| compound | space group | case | theory | mean distance to the nearest neighbour [Å] | mean distance from the Ti site to its 6 nearest neighbours [Å] |
|---|---|---|---|---|---|
| Ti2SnS5Se | #156 | on the lattice of Hf2SnS5Se | r2SCAN+D3(BJ) | 2.520 | 2.506 |